Calculated properties

dried amorphous SiO2 substrate with exposed, strained silicon sites and 1.4 × 10¹⁴ free OH groups per cm², surface Si atom (bonded to 3 O, and to F of the adsorbate; 0.9 Å below the adsorbate-free surface's top heavy atom) beside reacted NF3 (split into FNO (with O from the slab, with no bond to the surface) and 2 × F (on Si)), surface concentration Γ = 0.69 nm⁻²; r2SCAN+rVV10 (remark: one small patch, and a learned potential made the glass; the surface is metastable, as it has a lower form; other products may be lower); minimum Si–O bond length: 1.62 Å; distance from Si to its farthest bonded O neighbor: 1.64 Å; substrate–adsorbate bond distance d(Si–F): 1.57 Å